Calculated properties

1L AgLaP2S6 (CuInP2S6 prototype), relaxed from a polar start, dipole pointing down / DFT (PBEsol) (remark: the same calculation in r2SCAN+rVV10 missed its lab check) / mobile-cation height above the midplane: 0.932 Å
a CuInP2S6-type monolayer of AgBiP2Se6, relaxed from a polar start, dipole pointing up / DFT-LDA (remark: the same calculation in r2SCAN+rVV10 missed its lab check) / mobile-cation height above the midplane: 0.602 Å
one-layer CuYP$_2$S$_6$ sheet adopting the CuInP$_2$S$_6$ structure, upward dipole, relaxed starting from a polar structure / DFT (PBEsol) (remark: the same calculation in r2SCAN+rVV10 missed its lab check; another form is lower than the polar one) / mobile-cation height above the midplane: 1.240 Å